Calculated properties

At the rev-vdW-DF2 on r2SCAN+rVV10 geometries level, the reaction Si-H + HF → Si-F + H2 of one molecule with one Si-H bond in a-SiCN:H with 21 at.% H (modeled as Si46N32C26H28) (at one 1.49 Å bond picked as typical, with the attacked Si bonded to H at 1.49, N at 1.80, C at 1.88 and C at 1.96 Å, and the leaving H to 1 Si) (remark: not checked against measurements; the glass is a bond-switching model; this glass's gap and easiest reactions may be those of defects) shows an insertion energy of the intact molecule from the gas phase to a site beside the bond in the empty glass of -0.49 eV.
According to B2GP-PLYP-D3(BJ)//ωB97X-D3(BJ), the gas-phase dissociative electron attachment e⁻ + SiI(OMe)3 → Si(OMe)3 + I⁻ (remark: not checked against measurements) has a thermodynamic energy threshold E_thr at 0 K of 0.68 eV.
According to transition-state theory on PBE0-D3(BJ), the gas-phase reaction TaO(NMe2)3 → Ta(O)H(NMe2)2 + MeN=CH2 (remark: not checked against measurements) has a common logarithm of the unimolecular rate coefficient in the high-pressure limit (s⁻¹), 200 °C of -9.3, a common logarithm of the unimolecular rate coefficient in the high-pressure limit (s⁻¹), 300 °C of -5.3 and a common logarithm of the unimolecular rate coefficient in the high-pressure limit (s⁻¹), 400 °C of -2.5.
At the RPBE//r2SCAN+rVV10 level, the reaction H* + H* → H2(g) (recombinative desorption) at neighbouring atoms of two dimers in one row (Si-H and Ge-H) on Si0.75Ge0.25(001)-(2×1) at the Si in-plane lattice parameter (ε = −1.0%), otherwise clean (in-plane supercell area 2.36 nm²) (remark: r2SCAN+rVV10 missed its lab check on barriers; one random arrangement of the alloy) shows an activation energy Ea of 1.45 eV and a reverse barrier from the adsorbed products of 0.61 eV.
At the HSE06 ΔSCF on r2SCAN geometries level, a Ga atom (neighbours O at 1.82, 1.89, 1.98 and 2.05 Å; H at 1.66 Å; nearest metal Ga at 2.98 Å; 1.66 Å from the defect) at an O vacancy holding one H (charge +1; as H on metal; the missing O was bonded to 3 In and 1 Ga; nearest metals Ga at 1.9 Å, In at 2.2 Å, In at 2.5 Å, In at 2.8 Å and In at 3.2 Å) in amorphous In-Ga oxide (In:Ga = 1:1) (remark: not checked against measurements; a learned potential made the glass; without the cell's charged background, about 0.2 eV higher per unit of positive charge) shows a Ga 2p XPS binding energy shift vs. the mean over Ga atoms in the defect-free film of -0.02 eV.
According to RPBE//rev-vdW-DF2, H atom transfer from adsorbed CHCHCHC to the Si-terminated NbSi2(10-12) surface, leaving CCHCHC* has an ETS − EIS, with the adsorbed reactant as initial state of 0.90 eV.
At the LDA level, ZrO2 in the polar orthorhombic Pca2_1 phase ((001) film, εxx = εyy = +2%) (remark: not checked against measurements) shows an a-axis lattice constant of 5.318 angstrom, a lattice constant b of 5.117 angstrom and a cell length c of 4.964 angstrom.
At the ωB97M-V/SMD//B3LYP-D4 level, the acidic hydrolysis of Si(SiH3)3–F (a cluster model for Si after halogen-based etching) at its Si–F bond by H3O⁺ in water (3 additional explicit water molecules, 1 M etchant, direct pathway without adduct formation) (remark: this method missed its lab check; probably too high, as the hydronium must stay beside the bond) shows a Gibbs free energy of the reactant complex relative to the separated reactants at 25 °C of 35.2 kJ/mol and a G_rel of the product complex (25 °C, reference: infinitely separated reactants) of 66.6 kJ/mol.
According to transition-state theory on rev-vdW-DF2//r2SCAN+rVV10 (no better than guessing on published processes), the initial uptake of tetrakis(ethylmethylamido)hafnium after the inhibitor acetic acid (100 Pa; a layer with a one-molecule gap in each cell wherever it stays) on bare W(110) versus amorphous Si3N4 with 4.3 NH2 and 4.3 NH per nm² (precursor at 10 Pa) (remark: this method missed its lab check on sticking probabilities; first steps on ideal surfaces, not a film's selectivity; one patch of a glass that a learned potential made; the slab has a lower form; this approach missed its lab check on selectivity; uptake on Si3N4 may be too low; uptake on W(110) is rough) has a log10 of the uptake rate ratio of W(110) to Si3N4 at 150 °C of -14.7, a log10 of the uptake rate ratio of W(110) to Si3N4 at 250 °C of -12.4 and a log10 of the uptake rate ratio of W(110) to Si3N4 at 350 °C of -10.9.
At the r2SCAN+rVV10 level, bis(cyclopentadienyl)dimethylhafnium adsorbed on a full inhibitor layer of trimethoxy(propyl)silane (bound by Si(nPr)(OMe)3 + H* → SiC5H13O2* + CH4O; 2.8 per nm²) on amorphous SiO2 with 4.1 OH per 100 Å² of surface (in-plane cell area 1.45 nm²) (remark: not checked against measurements; one patch of a glass that a learned potential made; the slab has a lower form) shows a molecular E_ads, negative for exothermic adsorption of -0.59 eV.
At the r2SCAN level, interstitial H in amorphous In-Zn oxide (In:Zn = 1:3) (153-atom sample no. 3, Fermi level at the conduction band minimum, against ½H2) (remark: a learned potential made the glass; the activation energy is too high, to judge by measurements) shows a formation plus migration energy for long-range diffusion, from the lowest-energy site, charge state +1 of -0.33 eV.
At the r2SCAN+rVV10 level, the reaction Ge2H6(g) → Ge2H5* + H* (dissociative adsorption) at two top atoms that surface each other across a trough (bare Si and bare Si) on otherwise H-covered Si(110) (1.25 nm² cell) shows a transition-state interatomic distance of the Ge–Si bond made in the reaction of 3.43 angstrom, a transition-state interatomic distance of the H–Si bond made in the reaction of 1.68 angstrom, a TS bond length of the Ge–H bond that is cleaved of 1.71 angstrom and a lower bound on the size of the imaginary frequency along the reaction coordinate at the TS of 60 cm⁻¹.
At the PBEsol + Landauer transport level, L12 Al3Sc Σ5 (210)[001] STGB containing Al substituted for Sc (solute coverage 2.68 atoms/nm²) (remark: the same calculation in r2SCAN missed its lab check on pure metals' clean boundaries; may not be converged) shows a change in specific resistance relative to the clean grain boundary of 0.52 fΩ m², a resistance–area product (RA) of 2.00 fΩ m², a mean reflection coefficient for electrons of 53.6 % and a Landauer conductance divided by cross-sectional area of 0.2684 ×10¹⁵ S/m².
According to r2SCAN+rVV10, SiHMe3 adsorbed on bare TiN(111), ending in Ti (molecularly adsorbed at 1.08 per nm²) (remark: the slab's magnetism is unchecked; the slab's magnetism is probably much exaggerated; at best metastable, as a reacted form is lower in r2SCAN+rVV10) has a net QTAIM charge of the adsorbate of -0.43 e, a work function change upon adsorption of -1.01 eV and a size of the Hirshfeld-partitioned spin moment on the adsorbed species of 0.10 Bohr magnetons.
At the HISS level, a Mg dopant on a Zn site paired with the O vacancy in monoclinic InGaZnO4 (IGZO) [P2/m, monoclinic] (cation-ordered structure, O site coordinated by 3 In + 1 Zn, average distance 2.12 Å, total magnetic moment 1 μB for q = +1 and 0 μB for q = 0, metastable configuration for q = 0) (remark: one charge is never the lowest (negative U); the pair isn't bound at some charges; such values missed their lab check) shows a vertical defect-to-conduction-band transition energy, initial charge 0 of 1.92 eV and a vertical emission energy for radiative capture of a hole by the defect in charge state 0 of 2.12 eV.
At the r2SCAN+rVV10 level, a restructured amorphous Al2O3 surface bearing OH groups following uptake of 0.9 HCl per nm² (1.11 nm² slab cell) (remark: a rebuilt layer, which a real surface needn't reach; one patch of a glass that a learned potential made) shows an avg. Bader partial charge, added H on 1 O of 0.60 e and a mean H-O bond length for added H bonded to 1 O of 0.967 angstrom.
According to ωB97M-V//ωB97X-D3(BJ), the B(CF3)2⁺ (isomerized) + CF3 + 2e⁻ channel in electron-impact ionization of gas-phase B(CF3)3 (remark: not checked against measurements) has a thermodynamic energy threshold E_thr at 0 K of 9.94 eV.
According to harmonic transition-state theory on optB88-vdW//rev-vdW-DF2, the reaction CH2C* → CH2* + C* on Mo(321) (remark: the same calculation in rev-vdW-DF2 missed its lab check on barriers) has a log10 of the forward rate constant in s⁻¹ at 200 °C of 2.3, a log10 of the forward rate constant in s⁻¹ at 300 °C of 4.3, a log10 of the forward rate constant in s⁻¹ at 400 °C of 5.8 and a log10 of the reverse rate coefficient in s⁻¹ per surface site at 300 °C, for unit coverages of the reacting species of 5.2.
According to ωB97M-V/SMD//B3LYP-D4, splitting of Si(CH3)2(OH)–OH (a cluster mimicking low-k organosilica) at the Si–O bond by H3PO4 under aqueous conditions (3 additional explicit water molecules, 1 M etchant, direct pathway without adduct formation) (remark: this method missed its lab check) has an in vacuo electronic energy contribution to the free energy of activation at 25 °C of -51.4 kJ/mol, a solvation contribution to the Gibbs free energy of activation (implicit solvent, 25 °C) of 73.8 kJ/mol, a contribution of the zero-point energy change to the free energy of activation at 25 °C of 11.3 kJ/mol, a thermal enthalpy correction to ΔG‡ (excluding ZPE) at 25 °C of -3.1 kJ/mol and an entropic contribution (−TΔS‡) to the Gibbs free energy of activation at 25 °C of 59.5 kJ/mol.
At the r2SCAN level, a C dopant on a S site in tungstenite (tungsten disulfide) [P6_3/mmc, hexagonal] (2H polytype, at the measured lattice, charge -2, atom: W with 1 C at 2.03 Å and 5 S at 2.41 to 2.43 Å, 2.0 Å from the defect) shows a ground-state partial charge on tungsten from Bader analysis of 1.45 e and a change in W Bader charge relative to the perfect crystal of 0.07 e.
At the PBEsol ΔSCF on r2SCAN geometries level, a Sc dopant on a Sn site in rutile tin dioxide [P4_2/mnm, tetragonal] (charge -1, atom: O with 2 Sn at 2.02 to 2.04 Å and 1 Sc at 2.10 Å, 2.1 Å from the defect) (remark: such values missed their lab check) shows a ΔEB(O 1s) relative to the perfect crystal of -0.83 eV.
At the r2SCAN+rVV10 level, an O atom (in CHO; bonded to C, and to Si of the surface) of reacted HCOOH (split into OH (on Si) and CHO (on Co and Si)) on bare CoSi2(111), ending in a Si-Co-Si trilayer (coverage 0.91 per nm²) (remark: other products may be lower) shows a bond distance R(O–C) of 1.31 angstrom, a r(O_ads–Si_surf) of 1.77 angstrom and a height relative to the topmost heavy atom of the surface before adsorption of 1.6 angstrom.
According to r2SCAN+rVV10, antipolar Pbca-Hf0.5Zr0.5O2 with 18.8% of the host cations replaced by tin (unstressed, disorder represented by a single Hf13Zr13Sn6O64 quasirandom cell) has an O effective coordination number of 3.5 and an average length of bonds to O of 2.137 angstrom.
At the HSE06 on r2SCAN+rVV10 geometries level, Lu-doped layered hexagonal GaN (8.33% of cation sites, layers held flat) (epitaxial constraint: wurtzite-phase (0001), biaxial strain -2%, single quasirandom configuration, Ga44Lu4N48) (remark: not checked against measurements) shows an energy referenced to the wurtzite film of 595.9 meV per formula unit.
At the binary-encounter-Bethe (BEB) theory on Hartree-Fock orbitals with an ωB97M-V threshold level, gaseous RuCl2(CO)3 (name: tricarbonyldichlororuthenium) (remark: not checked against measurements; Hartree-Fock's electronic state may differ from DFT's) shows a total cross section for ionization by electron impact at 70 eV of 17.6 Å², a total cross section for ionization by electron impact at 100 eV of 17.7 Å², a total cross section for ionization by electron impact at 200 eV of 14.6 Å², a total cross section for ionization by electron impact at 500 eV of 8.91 Å² and a total cross section for ionization by electron impact at 1000 eV of 5.49 Å².
According to HSE06, an N vacancy near the interface of Si4O5N2 on Si(001) (3.0 Å into the amorphous Si4O5N2 from interface 2, at a site bonded to 3 Si) (remark: one site in one model; the defect moves or rebonds away from this site) has a net spin moment of the cell at charge +1 of 0.00 Bohr magnetons and a minimum silicon–silicon separation across the vacancy in the +1 charge state of 2.96 angstrom.
At the r2SCAN+rVV10 level, the reaction Si-O + H2 → Si-H + H-O of one molecule with one Si-O bond in porous organosilicate glass (SiCOH) with two methyl groups to three Si (modelled as Si27C18O45H54) (at one 1.61 Å bond picked as typical, with the attacked Si bonded to 4 O, and the leaving O to 2 Si at an angle of 143° to the bond) (remark: barely checked against measurements; the glass is a bond-switching model; probably about 0.2 eV too low, to judge by coupled cluster on molecules) shows an energy of the activated complex relative to the free gas and the bare glass of 2.69 eV and a reaction barrier measured from the molecule's most stable state beside the bond of 2.76 eV.
According to r2SCAN, H at an interstitial site in amorphous In-Ga-Zn oxide (In:Ga:Zn = 1:1:2 at. ratio) (charge state q = -1, hydroxyl with r(O–Zn) = 2.08, 2.10 Å, r(O–In) = 2.35 Å and r(H···O) = 2.4 Å to the next O) (remark: a learned potential made the glass; this method's wavenumbers just missed their lab check) has an O-H stretching mode frequency (harmonic) of 3667 cm⁻¹, a d_O-H of 0.969 angstrom and a Bader atomic charge of H of 0.55 e.
According to r2SCAN-D4//ωB97X-D3(BJ), the gas-phase reaction HfI4 + Si(OH)3(Si(OH)3) → Hf(Si(OH)3)I3 + SiI(OH)3 (second reactant: a molecular model of an oxygen vacancy, which is an Si-Si bond; surface modeled: silica) (remark: not checked against measurements; the pair has a much lower bound form, so the molecule may stay on the site instead; the new group bends back onto the metal, which a surface may not allow) has a ΔH_rxn at 298 K of 86.3 kJ/mol.
According to DD-PBE0 on HSE06 geometries, a Mn dopant on a Ga site in monoclinic gallium oxide (Q = 0, S = 2, Ga site, CN 6, avg. d(Ga–O) = 2.00 Å, ~C1) has a net unpaired spin on all gallium atoms combined of 0.03 electrons, a net unpaired spin on all manganese atoms combined of 3.78 electrons and a net unpaired spin on all oxygen atoms combined of 0.19 electrons.
At the LAK on r2SCAN geometries level, an O atom (bonded to 3 In; to 4 In without the defect; 3.57 Å from the defect) at interstitial H (charge -1; as a hydroxyl; nearest metals In at 2.4 Å, In at 2.5 Å, In at 2.6 Å, Ga at 2.9 Å and In at 2.9 Å) in amorphous In-Ga oxide (In:Ga = 3:1) (remark: such values missed their lab check; a learned potential made the glass; it may ionize in a larger cell; metals trap two of the electrons, and in HSE06 such forms are almost never as stable as charge +1) shows a ¹⁷O NMR quadrupolar coupling parameter C_Q of 4.73 MHz.
According to ωB97M-V//ωB97X-D3(BJ), gaseous InBr2(py) (name: dibromo(pyridine)indium) (remark: not checked against measurements) has an IE_ad of 6.30 eV.